Computed values

1. the reaction Co(CO)4* → Co(CO)3* + CO* on Co/Si-terminated CoSi(100) precovered with 20.5 Co per nm², 1.17 nm² cell: harmonic transition-state theory on optB88-vdW//rev-vdW-DF2 (remark: the same calculation in rev-vdW-DF2 missed its lab check on clean surfaces' barriers; may be too fast, as any rise to the separated fragments isn't counted) log10 of the reaction probability per collision from the gas (300 °C) 0.0
2. reaction CoCp(CO)2* → CoCp(CO)* + CO* on Si-terminated CoSi2(111) precovered with 6.1 Co per nm², 1.49 nm² cell: harmonic transition-state theory on RPBE//rev-vdW-DF2 (remark: may be too fast, as any rise to the separated fragments isn't counted) log10 of the reaction probability per collision from the gas (300 °C) 0.0
3. dissociation of adsorbed NH3 into adsorbed NH2 and H on CH2CHCHCH2-precovered Mo(110) (1.8 CH2CHCHCH2 per nm²), 1.12 nm² cell: harmonic transition-state theory on RPBE//rev-vdW-DF2 (remark: the layer has a lower arrangement that the search missed; any barrier to entering the layer is left out) log10 of the reaction probability per collision from the gas (300 °C, if the layer doesn't block it) -6.1
4. SiH3Cl* → SiH3* + Cl* on Ru/Si-terminated CsCl-type RuSi(110) with 13.4 O/nm² preadsorbed, 0.97 nm² cell: harmonic transition-state theory on rev-vdW-DF2 (remark: this method missed its lab check on clean surfaces' barriers; the layer has a lower arrangement that the search missed; the barrier may be too high, as the path starts above the reactants' lowest state; the surface itself rearranges; counts from the reactant's rearranged layer; the top may be too high, as its layer is in a higher form than the reactant's; may include a further rebuilding of the surface) log10 of the reaction probability per collision from the gas (300 °C, if the layer doesn't block it) -23.5
5. elementary step HI_ad → H_ad + I_ad on the Ru(0001) surface in the presence of 2.0 coadsorbed CH2CHCHCH2 per nm², 1.02 nm² cell: harmonic transition-state theory on rev-vdW-DF2 (remark: this method missed its lab check on clean surfaces' barriers; any barrier to entering the layer is left out) log10 of the reaction probability per collision from the gas (300 °C, if the layer doesn't block it) 0.0
6. the reaction TiCpCl3* → TiCpCl2* + Cl* on Al-terminated γ-TiAl(110) precovered with 6.6 H per nm², 1.37 nm² cell: harmonic transition-state theory on optB88-vdW//rev-vdW-DF2 (remark: the same calculation in rev-vdW-DF2 missed its lab check on clean surfaces' barriers; counts from the reactant's rearranged layer; the top may be too high, as its layer is in a higher form than the reactant's; may be too fast, as any rise to the separated fragments isn't counted) log10 of the reaction probability per collision from the gas (300 °C, if the layer doesn't block it) 0.0
7. SiH2I2(ads) → SiH2I(ads) + I(ads) on Si-terminated IrSi(011), axes b < a < c, at an Cl precoverage of 8.9 nm⁻², 1.57 nm² cell: harmonic transition-state theory on RPBE//rev-vdW-DF2 (remark: any barrier to entering the layer is left out; DFT didn't follow the whole path) log10 of the reaction probability per collision from the gas (300 °C, if the layer doesn't block it) -26.8
8. elementary step Al(CH3)2Cl* → Al(CH3)Cl* + CH3* on CoAl(110) (Al/Co termination) precovered with 6.6 CO per nm², 0.91 nm² cell: harmonic transition-state theory on RPBE//rev-vdW-DF2 (remark: the saddle has no imaginary mode on a rigid slab; the layer rearranges into a higher form than its reference, and a lower one may exist; may be too fast, as any rise to the separated fragments isn't counted) log10 of the reaction probability per collision from the gas (300 °C, if the layer doesn't block it) -16.9
9. the reaction IrCp(CO)2* → Ir(cyclo[CCHCHCHCH])(CO)2* + H* on Ir(111) precovered with 1.9 (Cp) per nm², 1.61 nm² cell: harmonic transition-state theory on RPBE//rev-vdW-DF2 (remark: the layer has a lower arrangement that the search missed; may be too fast, as any rise to the separated fragments isn't counted) log10 of the reaction probability per collision from the gas (300 °C, if the layer doesn't block it) -8.1
10. splitting of SiH3N(CH3)2* into N(CH3)2* and SiH3* on the silicon-terminated (111) face of NiSi2 already carrying 8.7 adsorbed chlorine atoms per square nanometer, 1.15 nm² cell: harmonic transition-state theory on RPBE//rev-vdW-DF2 (remark: the surface itself rearranges; may be too fast, as any rise to the separated fragments isn't counted) log10 of the reaction probability per collision from the gas (300 °C, if the layer doesn't block it) -49.2
11. MoCl5* → MoCl4* + Cl* on the Si-terminated tetragonal MoSi2(112) surface with 6.5 CH3/nm² preadsorbed, 1.24 nm² cell: harmonic transition-state theory on RPBE//rev-vdW-DF2 (remark: the layer has a lower arrangement that the search missed; the surface itself rearranges; may include a further rebuilding of the surface; any barrier to entering the layer is left out; may be too fast, as any rise to the separated fragments isn't counted) log10 of the reaction probability per collision from the gas (300 °C, if the layer doesn't block it) -9.6
12. reaction Ru(Me-amd)2(CO)2* → Ru(Me-amd)(CO)2* + Me-amd* on Al-terminated RuAl(100) precovered with 14.9 Al per nm², 1.61 nm² cell, Me-amd: N,N'-dimethylacetamidinate: harmonic transition-state theory on RPBE//rev-vdW-DF2 (remark: the surface itself rearranges; the layer is metastable; DFT didn't follow the whole path; may be too fast, as any rise to the separated fragments isn't counted) log10 of the reaction probability per collision from the gas (300 °C) -25.4
13. CH3CH2OH* → CH2CH2OH* + H*, Rh(111), 2.5 Me-amd nm⁻² precoverage, 1.57 nm² cell, Me-amd: N,N'-dimethylacetamidinate: harmonic transition-state theory on rev-vdW-DF2 (remark: this method missed its lab check on clean surfaces' barriers; any barrier to entering the layer is left out) log10 of the reaction probability per collision from the gas (300 °C, if the layer doesn't block it) -3.6
14. the reaction Cu(hfac)(cod)* → Cu(cyclo[CH2CH2CHCHCH2CHCHCH])(hfac)* + H* on Al-terminated θ-CuAl2(001) precovered with 3.8 C2H5 per nm², 1.83 nm² cell, cod: 1,5-cyclooctadiene, hfac: hexafluoroacetylacetonate: harmonic transition-state theory on RPBE//rev-vdW-DF2 (remark: the surface itself rearranges; the layer rearranges into a higher form than its reference, and a lower one may exist; may be too fast, as any rise to the separated fragments isn't counted) log10 of the reaction probability per collision from the gas (300 °C, if the layer doesn't block it) -29.5
15. dissociation of adsorbed AlH(CH3)2 into adsorbed Al(CH3)2 and H on the Br-covered, Al-terminated Al3Ti(110) surface (8.6 Br nm⁻²), 1.4 nm² cell: harmonic transition-state theory on r²SCAN+rVV10//rev-vdW-DF2 (remark: the same calculation in rev-vdW-DF2 missed its lab check on clean surfaces' barriers; the layer has a lower arrangement that the search missed; the surface itself rearranges; counts from the reactant's rearranged layer; may include a further rebuilding of the surface; a lower path, on which other bonds change too, may exist; any barrier to entering the layer is left out) log10 of the reaction probability per collision from the gas (300 °C, if the layer doesn't block it) -1.0
16. reaction Si3H8* → SiH3SiH2* + SiH3* on Si-terminated MnP-type RhSi(011) (axes b < a < c) precovered with 10.1 F per nm², 1.58 nm² cell: harmonic transition-state theory on optB88-vdW//rev-vdW-DF2 (remark: the same calculation in rev-vdW-DF2 missed its lab check on clean surfaces' barriers; the layer has a lower arrangement that the search missed; the surface itself rearranges; counts from the reactant's rearranged layer; the top may be too high, as its layer is in a higher form than the reactant's; may include a further rebuilding of the surface; only an estimate, as no saddle converged) log10 of the reaction probability per collision from the gas (300 °C, if the layer doesn't block it) -8.8
17. Si3H8* dissociation into SiH3SiHSiH3* and H* on the Si-terminated (112) surface of tetragonal WSi2 with 14.5 preadsorbed F atoms per nm², 1.24 nm² cell: harmonic transition-state theory on rev-vdW-DF2 (remark: this method missed its lab check on clean surfaces' barriers; the layer has a lower arrangement that the search missed; the surface itself rearranges; counts from the reactant's rearranged layer; the top may be too high, as its layer is in a higher form than the reactant's; may include a further rebuilding of the surface) log10 of the reaction probability per collision from the gas (300 °C, if the layer doesn't block it) -7.9
18. reaction O2* → 2 O* on Si-terminated Mo3Si(110) precovered with 17.0 O per nm², 1.35 nm² cell: harmonic transition-state theory on rev-vdW-DF2 (remark: this method missed its lab check on clean surfaces' barriers; the layer has a lower arrangement that the search missed; the surface itself rearranges; counts from the reactant's rearranged layer; the search may have missed a lower arrangement of the layer; may include a further rebuilding of the surface; any barrier to entering the layer is left out) log10 of the reaction probability per collision from the gas (300 °C, if the layer doesn't block it) 0.0
19. the reaction NbBr5* → NbBr4* + Br* on Si-terminated NbSi2(10-12) precovered with 6.5 Br per nm², 1.53 nm² cell: harmonic transition-state theory on optB88-vdW//rev-vdW-DF2 (remark: the same calculation in rev-vdW-DF2 missed its lab check on clean surfaces' barriers; the surface itself rearranges; the barrier may be far too high, as the top wasn't joined to the reactant; any barrier to entering the layer is left out; no saddle, as the path falls straight to the products; may be too fast, as any rise to the separated fragments isn't counted) log10 of the reaction probability per collision from the gas (300 °C, if the layer doesn't block it) -2.6
20. reaction Ni(CO)4* → Ni(CO)3* + CO* on Ni-terminated δ-Ni2Si(100) (axes b < a < c) precovered with 13.4 Si per nm², 1.05 nm² cell: harmonic transition-state theory on optB88-vdW//rev-vdW-DF2 (remark: the same calculation in rev-vdW-DF2 missed its lab check on clean surfaces' barriers; may be too fast, as any rise to the separated fragments isn't counted) log10 of the reaction probability per collision from the gas (300 °C) -0.1
21. SiHCl3* → SiHCl2* + Cl* on Ni/Si-terminated NiSi(111) with 8.6 preadsorbed CO per nm², 1.16 nm² cell: harmonic transition-state theory on RPBE//rev-vdW-DF2 (remark: the barrier may be too high, as the path starts above the reactants' lowest state; the surface itself rearranges; the layer rearranges into a higher form than its reference, and a lower one may exist; further bonds break past the saddle) log10 of the reaction probability per collision from the gas (300 °C, if the layer doesn't block it) -35.5
22. dissociative step Si2H6* → 2 SiH3* on the Si-terminated TaSi2(10-12) slab precovered to 6.5 I nm⁻², 1.53 nm² cell: harmonic transition-state theory on r²SCAN+rVV10//rev-vdW-DF2 (remark: the same calculation in rev-vdW-DF2 missed its lab check on clean surfaces' barriers; the surface itself rearranges; the layer rearranges into a higher form than its reference, and a lower one may exist; the search may have missed a lower arrangement of the layer; any barrier to entering the layer is left out; no saddle, and the path may rise further) log10 of the reaction probability per collision from the gas (300 °C, if the layer doesn't block it) -16.9
23. the reaction AlH3(N(CH3)3)* → AlH3* + N(CH3)3* on Al-terminated Al3Ta(110) precovered with 7.2 Br per nm², 1.4 nm² cell: harmonic transition-state theory on optB88-vdW//rev-vdW-DF2 (remark: the same calculation in rev-vdW-DF2 missed its lab check on clean surfaces' barriers; the layer has a lower arrangement that the search missed; the surface itself rearranges; may include a further rebuilding of the surface; the saddle is mainly another motion than the bond's breaking; may be too fast, as any rise to the separated fragments isn't counted) log10 of the reaction probability per collision from the gas (300 °C, if the layer doesn't block it) -0.9
24. the reaction Al(C2H5)3* → Al(C2H5)2* + C2H5* on Al/Rh-terminated RhAl(110) precovered with 15.8 Rh per nm², 1.01 nm² cell: harmonic transition-state theory on optB88-vdW//rev-vdW-DF2 (remark: the same calculation in rev-vdW-DF2 missed its lab check on clean surfaces' barriers; may be too fast, as any rise to the separated fragments isn't counted) log10 of the reaction probability per collision from the gas (300 °C) 0.0